Calculated properties

According to Meep, on r2SCAN with the gap of HSE06, mullite-type BiMn₂O₅ (gap: HSE06, wavelength: 270, period: 100, width: 30, height: 150) has a wire-grid polarizer extinction ratio at 270 nm of 22.0 dB and a transmission of the wire grid at 270 nm of 55 %.